Calculated properties

Within PBE0-D3(BJ)//ωB97X-D3(BJ), the gas-phase dissociative electron attachment e⁻ + YCl3(NMe3) → YCl2(NMe3)⁻ + Cl (remark: not checked against measurements) is found to have a thermochemical threshold energy at 0 K of 5.24 eV.
the gas-phase DEA pathway from Mn(SiH₃)(CO)₄ to the fragment anion SiH₃⁻ and its neutral counterpart Mn(CO)₄ was studied in B2GP-PLYP-D3(BJ)//ωB97X-D3(BJ) (remark: not checked against measurements; a ground state's spin is unsure; spin-contaminated), where its thermochemical threshold energy at 0 K equals 1.78 eV.
Within CCSD(T)//ωB97X-D3(BJ), the gas-phase ion-pair formation e⁻ + LaCl2(OiPr) → LaCl2⁺ + OiPr⁻ + e⁻ (remark: not checked against measurements) is found to have a thermochemical threshold energy at 0 K of 9.29 eV.
the gas-phase dissociative ionization e⁻ + NbCl4(NEtMe) → NbCl3(NEtMe) + Cl⁺ + 2 e⁻ was studied in ωB97M-V//ωB97X-D3(BJ) (remark: not checked against measurements), where its thermochemical threshold energy at 0 K equals 15.92 eV.
the gas-phase dissociative electron attachment e⁻ + MoO2(OiPr) → MoO2⁻ + OiPr was studied in CCSD(T)//ωB97X-D3(BJ) (remark: not checked against measurements; some of this molecule's thresholds have a large triples correction), where its thermochemical threshold energy at 0 K equals 2.64 eV.
the gas-phase ion-pair formation e⁻ + RhCp(NCMe) → RhCp⁻ + MeCN⁺ + e⁻ (NCMe: acetonitrile) was studied in r2SCAN-D4//ωB97X-D3(BJ) (remark: not checked against measurements), where its thermochemical threshold energy at 0 K equals 12.81 eV.
the gas-phase ion-pair formation e⁻ + SnMe3(NMe2) → SnMe3⁻ + NMe2⁺ (rearranged) + e⁻ was studied in CCSD(T)//ωB97X-D3(BJ) (remark: not checked against measurements), where its thermochemical threshold energy at 0 K equals 6.93 eV.
the gas-phase dissociative ionization e⁻ + Mo(CO)5(SMe2) → Mo(CO)5 + Me2S⁺ + 2 e⁻ was studied in B2GP-PLYP-D3(BJ)//ωB97X-D3(BJ) (remark: not checked against measurements), where its thermochemical threshold energy at 0 K equals 10.11 eV.
the gas-phase dissociative ionization e⁻ + SbH2(NHtBu) → SbH2 + NHtBu⁺ (rearranged) + 2 e⁻ was studied in PBE0-D3(BJ)//ωB97X-D3(BJ) (remark: not checked against measurements), where its thermochemical threshold energy at 0 K equals 7.19 eV.
Within CCSD(T)//ωB97X-D3(BJ), the gas-phase ion-pair formation e⁻ + Ir(NMe2) → Ir⁻ + NMe2⁺ (rearranged) + e⁻ (remark: not checked against measurements) is found to have a thermochemical threshold energy at 0 K of 6.97 eV.
Within r2SCAN-D4//ωB97X-D3(BJ), the gas-phase dissociative electron attachment e⁻ + Hf(SiCl3)(NMe2)3 → Hf(NMe2)3 + SiCl3⁻ (remark: not checked against measurements) is found to have a thermochemical threshold energy at 0 K of 0.65 eV.
the gas-phase dissociative ionization e⁻ + MoCpMe2 → MoMe2⁺ + Cp + 2 e⁻ was studied in CCSD(T)//ωB97X-D3(BJ) (remark: not checked against measurements; a ground state's spin is unsure), where its thermochemical threshold energy at 0 K equals 10.96 eV.